amorphous InGaZnO4, O atom (neighbours Ga at 1.90 Å (which has 5 O), Zn at 2.03 Å (5 O), In at 2.08 Å (4 O); 2.6 Å from the defect) at an O vacancy holding one H (charge +1; as H on metal; the missing O was bonded to 2 In, 1 Ga and 1 Zn; nearest metals In at 2.0 Å, Zn at 2.1 Å, Ga at 2.2 Å, In at 2.8 Å and Zn at 3.2 Å)
functional: LAK ΔSCF on r²SCAN geometries
remark: not checked against measurements; a learned potential made the glass; without the cell's charged background, about 0.2 eV higher per unit of positive charge
O 1s core-level shift (CLS) from the mean O binding energy in the pristine film: -0.19 eV

gallium zinc oxide (amorphous, 5 Ga per 1 Zn), O atom (neighbours Ga at 1.85 Å (which has 4 O), Ga at 1.87 Å (5 O), Zn at 2.08 Å (4 O)), defect-free, quenched sample 2
functional: r²SCAN ΔSCF
remark: not checked against measurements; a learned potential made the glass
O 1s core-level shift (CLS) from the mean O binding energy in the pristine film: -0.08 eV

sapphire (Al2O3), Ge_Al defect, charge -1, atom: O with 3 Al at 1.79 to 1.90 Å and 1 Ge at 2.08 Å, 2.1 Å from the defect
functional: r²SCAN ΔSCF
remark: such values missed their lab check
O 1s core-level shift relative to the perfect crystal: -1.34 eV
initial-state contribution to the O 1s core-level shift relative to the perfect crystal: -0.95 eV
ΔE_B(O 1s) due to final-state effects (vs. the pristine host): -0.39 eV

dried amorphous SiO2 substrate with exposed, strained silicon sites and 1.4 × 10¹⁴ free OH groups per cm², O atom (bonded to C, and to Si of the surface) of intact adsorbed HCOOH, coverage 0.69 per nm²
functional: r²SCAN ΔSCF on r²SCAN+rVV10 geometries
remark: not checked against measurements; one small patch, and a learned potential made the glass; the surface is metastable, as it has a lower form; at best metastable, as a reacted form is lower; less sure, as electrons probably drifted into a level that the hole pulls down
O 1s core-level shift with respect to C-bound O in gaseous HCOOH: 2.08 eV
screening contribution to the O 1s binding energy shift with respect to O bound to C in gaseous HCOOH: -1.30 eV

Ru(0001) surface with a 1/4 ML p(2×2) oxygen adlayer in hcp hollow sites, O atom (bonded to C, and to Ru of the surface) of intact adsorbed CO2, coverage 0.99 per nm²
functional: RPBE ΔSCF on r²SCAN+rVV10 geometries
remark: not checked against measurements
O 1s CLS vs. C-bonded O in gas-phase CO2 (WF of the adsorbate-free surface added): -2.09 eV

a-ZrO2/a-Al2O3 stack, O atom (bonded to 2 Al at 1.86 to 1.92 Å and 2 Zr at 2.16 to 2.25 Å; 0.2 Å into the amorphous ZrO2 from the interface) in a stack
functional: HSE06 ΔSCF
remark: atoms' shifts narrowly missed their lab check; one small model of the interface
E_B − ⟨E_B⟩ for O 1s (average taken inside the amorphous ZrO2): 1.37 eV

amorphous Al2O3 between TiN(001) electrodes with 5.2 more O per nm², O atom (bonded to 2 Al at 1.83 to 1.89 Å and 1 La at 2.39 Å; bonded to the added La; 4.2 Å into the amorphous Al2O3 from the electrode's outer plane) at La on Al's site (3.6 Å into the amorphous Al2O3 from the electrode's outer plane) in a stack
functional: r²SCAN ΔSCF
remark: atoms' shifts narrowly missed their lab check; one small model of the interface; the stack has a lower, rebuilt form; includes a wider rearrangement of the stack; atoms move off their sites
O 1s BE shift vs. the same atom without the defect: -0.21 eV

amorphous mixed oxide of indium, gallium and zinc in the atomic proportions 10:1:1, O atom (neighbours In at 2.08 Å (which has 6 O), In at 2.12 Å (5 O), In at 2.17 Å (5 O)), defect-free, quenched sample 4
functional: LAK ΔSCF on r²SCAN geometries
remark: not checked against measurements; a learned potential made the glass
O 1s core-level shift (CLS) from the mean O binding energy in the pristine film: -0.51 eV

amorphous In-Ga oxide (In:Ga = 1:1), O atom (neighbours Ga at 1.82 Å (which has 4 O), Ga at 1.90 Å (4 O), In at 2.25 Å (5 O), In at 2.56 Å (7 O); 2.57 Å from the defect) at an O vacancy (charge +2; the missing O was bonded to 2 In and 1 Ga; nearest metals Ga at 2.5 Å, In at 2.5 Å, In at 2.6 Å, Ga at 2.7 Å and In at 3.4 Å)
functional: r²SCAN ΔSCF
remark: not checked against measurements; a learned potential made the glass; without the cell's charged background, about 0.2 eV higher per unit of positive charge
O 1s core-level shift (CLS) from the mean O binding energy in the pristine film: 0.93 eV

amorphous mixed oxide of indium, gallium and zinc in the atomic proportions 1:3:6, O atom (of a hydroxyl; neighbours Ga at 1.98 Å (which has 4 O), Zn at 2.07 Å (5 O), Zn at 2.10 Å (4 O); H at 0.975 Å; 0.97 Å from the defect) at interstitial H (charge -1; as a hydroxyl; nearest metals Ga at 2.4 Å, Zn at 2.5 Å, Zn at 2.6 Å, Zn at 2.7 Å and Ga at 2.9 Å)
functional: r²SCAN ΔSCF
remark: a learned potential made the glass; metals trap two of the electrons, and in HSE06 such forms are almost never as stable as charge +1; includes a lasting rearrangement of the glass; without the cell's charged background, about 0.2 eV higher per unit of positive charge
O 1s core-level shift (CLS) from the mean O binding energy in the pristine film: 2.10 eV

hexagonal BN, v_B–O_N pair, at the measured lattice, charge -2, atom: O with 2 B at 1.37 Å, part of the defect
functional: r²SCAN ΔSCF
remark: such values missed their lab check
O 1s core-level binding energy shift relative to substitutional O on the N site in charge state +1: -5.40 eV
initial-state contribution to the O 1s core-level shift relative to substitutional O on the N site in charge state +1: -5.60 eV
core-hole screening contribution to the O 1s binding-energy shift with respect to substitutional O_N with charge +1: 0.20 eV

amorphous Al2O3 on amorphous In3GaZn2O8, O atom (bonded to 1 H at 0.98 Å, 1 Zn at 2.13 Å and 2 In at 2.20 to 2.32 Å; bonded to the added H; 7.3 Å into the amorphous In3GaZn2O8 from the interface) at an O vacancy with added 2 H (charge +4; 5.7 Å into the amorphous In3GaZn2O8 from the interface) in a stack
functional: HSE06 ΔSCF
remark: atoms' shifts narrowly missed their lab check; one small model of the interface; includes a wider rearrangement of the stack; the passivant doesn't stay bonded at the defect; the defect has rebonded away from its first site
O 1s BE shift vs. the same atom without the defect: 3.21 eV

cubic In2O3, v_In–Ga_In pair, charge -3, on the In site with 6 O at 2.18 Å and the In site with 6 O at 2.13 to 2.23 Å, atom: O with 1 Ga at 1.87 Å and 2 In at 2.12 to 2.15 Å, 1.9 Å from the defect
functional: PBEsol ΔSCF on r²SCAN geometries
remark: such values missed their lab check
O 1s core-level shift relative to the perfect crystal: -1.61 eV

bare NiAl(110), O atom (bonded to N, and to Al of the surface) of intact adsorbed NO, coverage 1.08 per nm²
functional: RPBE ΔSCF on r²SCAN+rVV10 geometries
remark: not checked against measurements
work-function-corrected O 1s binding energy shift vs. O with 2 bonded H neighbours in H2O vapour (Φ of the adsorbate-free surface added): -4.63 eV

wurtzite ZnO (P63mc), H_i–Ag_Zn pair, charge 0, atom: O with 1 H at 0.98 Å and 3 Zn at 2.03 to 2.05 Å, 1.0 Å from the defect
functional: r²SCAN ΔSCF
remark: such values missed their lab check
O 1s core-level shift relative to the perfect crystal: 1.72 eV
initial-state contribution to the O 1s core-level shift relative to the perfect crystal: 1.23 eV
ΔE_B(O 1s) due to final-state effects (vs. the pristine host): 0.49 eV

amorphous In-Zn oxide (In:Zn = 1:3), O atom (neighbours Zn at 1.97 Å (which has 4 O), Zn at 1.99 Å (4 O), Zn at 1.99 Å (4 O), In at 2.16 Å (5 O)), defect-free, quenched sample 1
functional: LAK ΔSCF on r²SCAN geometries
remark: not checked against measurements; a learned potential made the glass
O 1s core-level shift (CLS) from the mean O binding energy in the pristine film: 0.50 eV

HfO2/SiO2/Si(110), O atom (bonded to 1 H at 0.97 Å, 1 Si at 1.71 Å and 1 Hf at 2.17 Å; bonded to the added H; 1.4 Å into the amorphous SiO2 from the SiO2/HfO2 interface nearest the channel's lower face) at interstitial H (charge +1; 1.5 Å into the amorphous SiO2 from the SiO2/HfO2 interface nearest the channel's lower face) in a stack
functional: PBEsol ΔSCF on HSE06 geometries
remark: atoms' shifts narrowly missed their lab check; one small model of the interface; a final state kept from drawing electrons into an empty level
E_B(O 1s) − mean E_B(O 1s, interior of defect-free a-SiO2 on the upper channel face): 2.51 eV
initial-state part of the O 1s shift (relative to the mean line inside the amorphous SiO2 on the channel's upper face without the defect): 2.23 eV
final-state (screening) part of the O 1s shift (relative to the mean line inside the amorphous SiO2 on the channel's upper face without the defect): 0.28 eV

bare Si(100), with buckled dimers (p(2×2)), O atom (in C2H5O; bonded to C, and to Si of the surface) of reacted Si(OEt)4 (split into C6H15O3Si (on Si) and C2H5O (on Si)), coverage 0.85 per nm²
functional: HSE06 ΔSCF on r²SCAN+rVV10 geometries
remark: not checked against measurements; other products may be lower
ΔBE(O 1s) vs. O bonded to C and Si in TEOS(g): -0.91 eV

indium gallium oxide (amorphous, 3 In per 1 Ga), O atom (neighbours Ga at 1.80 Å (which has 4 O), In at 2.16 Å (6 O), In at 2.18 Å (5 O); 2.98 Å from the defect) at an O vacancy (charge +2; the missing O was bonded to 2 In and 1 Ga; nearest metals In at 2.5 Å, In at 2.6 Å, Ga at 2.9 Å, Ga at 3.1 Å and In at 3.5 Å)
functional: HSE06 ΔSCF on r²SCAN geometries
remark: not checked against measurements; a learned potential made the glass; without the cell's charged background, about 0.2 eV higher per unit of positive charge
O 1s core-level shift (CLS) from the mean O binding energy in the pristine film: -0.12 eV

clean Ir(111) surface, O atom (in OH; bonded to H, and to 2 Ir of the surface) of the adsorbed product of the step H2O → OH* + H* (H2O dissociates at a bond to H), coverage 0.98 per nm²
functional: RPBE ΔSCF on r²SCAN+rVV10 geometries
remark: not checked against measurements; the product may have lower forms
work-function-corrected O 1s binding energy shift vs. O with 2 bonded H neighbours in H2O vapour (Φ of the adsorbate-free surface added): -3.84 eV

amorphous Al2O3 on amorphous InGaZnO4, O atom (bonded to 1 Ga at 1.78 Å and 2 Zn at 1.95 to 1.96 Å; 4.0 Å from the defect's centre; 1.3 Å into the amorphous InGaZnO4 from the interface) at an O vacancy with added N (charge +2; spin moment 1 μB; 2.6 Å into the amorphous InGaZnO4 from the interface) in a stack
functional: r²SCAN ΔSCF on HSE06 geometries
remark: atoms' shifts narrowly missed their lab check; one small model of the interface; the mean of any spin-split line; includes a wider rearrangement of the stack; atoms move off their sites
O 1s BE shift vs. the same atom without the defect: 1.12 eV

nitrided SiO2 on Si(110), O atom (bonded to 2 Si at 1.59 to 1.60 Å with an angle of 147°; 5.8 Å into the amorphous SiO2 from the interface) in a stack
functional: PBEsol ΔSCF on HSE06 geometries
remark: atoms' shifts narrowly missed their lab check; one small model of the interface
E_B − ⟨E_B⟩ for O 1s (average taken inside the amorphous SiO2): -0.06 eV
initial-state contribution to the O 1s core-level shift relative to the mean line inside the amorphous SiO2: -0.24 eV
screening contribution to the O 1s binding energy shift relative to the average in the amorphous SiO2 interior: 0.18 eV

MgO (Fm-3m), Sn on Mg's site, charge +2, atom: O with 1 Sn at 2.07 Å and 5 Mg at 2.16 to 2.19 Å, 2.1 Å from the defect
functional: PBEsol ΔSCF on r²SCAN geometries
remark: such values missed their lab check
O 1s core-level shift relative to the perfect crystal: 1.57 eV

(0001)-oriented β-Si3N4 with surface concentrations of 6.0 × 10¹⁴ NH2/cm² and 6.0 × 10¹⁴ NH/cm², O atom (in C5H13O2Si; bonded to C and Si; one of 2 alike) of the adsorbed product of the step N-H* + Si(nPr)(OMe)3 → N-Si(nPr)(OMe)2* + MeOH, coverage 0.67 per nm²
functional: HSE06 ΔSCF on r²SCAN+rVV10 geometries
remark: not checked against measurements; the product may have lower forms
core-level O 1s binding-energy shift (relative to O bonded to C and Si in gaseous Si(nPr)(OMe)3): -1.48 eV